First-principles data

Formula  Symmetry  Case  Method  Result  measured
NdAlBi₂  P1̄  -  r2SCAN+rVV10  volume 27.4 Å³ per atom  -
CuAl2O4  I41/amd  -  HSE  theoretical band gap 3.04 eV  -
MgMo3Co4Ge4  P-43m  (221) surface, no spin  r2SCAN+rVV10  surface energy 2.62 J/m²  -
Ca6ZrSi4  P-43m  -  diffusion Monte Carlo on cohesion (with LDA's fixed nodes, against r2SCAN)  correction by diffusion Monte Carlo to the cohesive energy -0.24 eV per atom  -
Mn₃Ni₂₄Si₅  Pm3̄m  -  r²SCAN  bulk modulus 215 GPa  -
MnSi2  P4/mmm  double counting: fixed, bands: pbesol, kelvin: 600  PBEsol+DMFT at 600 K with a fixed double counting  magnetic ions' share of the states at the poorer edge of the gap by DMFT, taken as 0 if there is no gap or a wide band sets it 0.00 %; mean lasting moment of the Mn atoms by DMFT 0.47 μB  -
GdCu₃O₃  Pnna  -  r²SCAN  density 6.79 g/cm³; energy above competing phases 30 meV/atom; cohesive energy 5.09 eV/atom  -
CuF2  P4122  -  r2SCAN+rVV10  density 4.71 g/cm³; cohesive energy 3.78 eV/atom  CuF2 (P21/c): density = 4.85 g/cm³, cohesive energy = 3.55 eV per atom (heats of formation)
AcPtBi  P6₃/mmc  type: half-Heusler  the RPA on a second structure type (on r2SCAN's orbitals)  relative energy of the half-Heusler form by the RPA 3 meV per atom; absolute RPA energy difference from the half-Heusler form 3 meV per atom  -
TlCd₃O(OH)₄F₃  P1  -  G0W0 from HSE06  least direct gap by G0W0 from HSE06 3.84 eV; excess of the least direct gap over the band gap by G0W0 from HSE06 0.00 eV  -
ZnCO₃·5H₂O  P1  -  AFQMC on the volume (with the RPA's size correction and r2SCAN+rVV10's curve)  volume by AFQMC 8.46 Å³ per atom  -
BiInO₂  P6₃/mmc  (101̄1) surface plane  r2SCAN+rVV10  surface energy 0.95 J/m²  -
Ag₃VO₄  R3m  -  r²SCAN  electronic permittivity by r2SCAN 5.40  -
Ti₅Co₈Cu₂In₅  I4/m  double counting: fixed, bands: r2scan, kelvin: 600  r2SCAN+DMFT at 600 K with a fixed double counting, paramagnetic  paramagnet's gap by DMFT 0.0 eV; paramagnet's largest lasting local moment along one axis by DMFT 0.43 μB; largest instantaneous local moment along one axis by DMFT 1.57 μB  -
Pd₇In₅  Immm  -  r²SCAN  shear modulus 29 GPa; Young's modulus 81 GPa  -
BaSr₂MoSe₆  P1  -  r²SCAN  volume 29.2 Å³ per atom  -
ZrMoGa₃  Cm  -  r²SCAN  volume 16.9 Å³ per atom  -
MgVMo₃N₆  P3̄1m  (101̄3) surface plane  r²SCAN  work function 4.11 eV  -
NaPF₆  Fm3̄m  (100) surface plane  r²SCAN  ionization potential 9.84 eV  -
Zn₃InAsTe₃  Pmm2  -  r2SCAN+rVV10  bulk modulus 54 GPa  -
Zn₂GaMoO₅  P6₃/mmc  -  r2SCAN+U  energy of formation -1.91 eV per atom  -
Sr2MnO3  Pmn21  -  HSE  theoretical least direct gap 2.51 eV  -
Na₃BiO₄  P2/c  (101̄) surface plane  r²SCAN  surface energy 0.61 J/m²  -
wurtzite BP  -  -  diffusion Monte Carlo on cohesion (with LDA's fixed nodes, against r2SCAN)  correction by diffusion Monte Carlo to the cohesive energy -0.07 eV per atom  -
Cu₃Be₂O₅  P4₂/mmc  -  r2SCAN+U  largest altermagnetic splitting 0.97 eV; mean altermagnetic splitting 0.346 eV  -
AgHg₂FeTe₄  I4̄2m  -  r2SCAN+rVV10  bulk modulus 46 GPa  -
MgSnSiO₅  Pnma  -  r2SCAN+rVV10  density 4.22 g/cm³; cohesive energy 5.62 eV/atom  -
Ba2ZrTiO6  Fm-3m  -  diffusion Monte Carlo on cohesion (with LDA's fixed nodes)  cohesive energy by diffusion Monte Carlo 6.55 eV per atom  -
Ti₃FeCo₂N  Fd3̄m  -  r²SCAN  bulk modulus 197 GPa  -
Fe₂IrPd  R3̄m  -  r²SCAN  energy of formation -0.08 eV per atom  -
GaCrMoTe4  P-1  -  r2SCAN+rVV10  density 6.17 g/cm³; energy above competing phases 115 meV/atom; cohesive energy 3.53 eV/atom; states at Fermi level 0.24 per eV per atom  -
Ca₃RuCu₂  P2₁/m  -  r²SCAN  energy of formation -0.07 eV per atom  -